Compound, Space group, System, Functional, Remark, Result
Heusler ScPd2In, Fm-3m, -, rVV10, -, atomic volume 18.1 A^3/atom
Nb3MoN4, "P-6m2, No. 187", "boron at the nitrogen position (BN) (next to 6 Nb), 1-in-16 replacement", DFT (r2SCAN), -, energy of substitution 1.75 eV
Ru2Ni3Al5, Cmmm, "(100) surface, 4.1 Å film", HISS, -, work function 4.74 eV
Ca2Ag, -, "(10-10)-cut slab, t ≈ 7 Å, outermost Ca atoms replaced with La", SCAN+rVV10, -, electronic DOS in a window of about ±0.2 eV centered on the Fermi energy 1.225 states/eV per atom
ScPd7As2, "I4/mmm, No. 139", "(100) surface plane, d_slab = 6.0 Å", hybrid DFT (HSE06), doubtful: it includes the strain energy of another functional's geometry, surface energy 1.19 J/m2
Lu2MoO6, "I-42m, No. 121", "(101) surface plane, d_slab = 15.4 Å", r2SCAN+rVV10, -, electron affinity χ 3.21 eV
RaCd2P2, "P-3m1, No. 164", "(11-20) surface plane, d_slab = 11.0 Å", N12-SX, -, calculated band gap 1.19 eV
SrPb3Ba2B2N6, "I4mm, No. 107", -, DFT (r2SCAN), -, conduction-band effective mass 0.30 m_e
HgZn3STe3, "P3m1, No. 156", "(11-20) surface plane, d_slab = 8.5 Å", BEEF-vdW, doubtful: it includes the strain energy of another functional's geometry, surface energy 0.08 J/m2
SrMgPdGe2, "I-4m2, No. 119", "(100) surface plane, d_slab = 4.3 Å", hybrid DFT (HSE06), -, calculated band gap 0.00 eV
MgMnCu2S4, "I-42m, No. 121", -, DFT (r2SCAN), -, cell length a 5.401 angstrom; lattice constant c 10.58 angstrom; density 3.600 g cm⁻³; mean nearest-neighbor separation 2.302 angstrom; shortest interatomic distance 2.279 angstrom
TiHf4NbC6, "P3m1, No. 156", "neutral interstitial carbon (C_i), relative to the pure elements, supercell of 48 atoms", DFT (r2SCAN), -, energy of formation 3.14 eV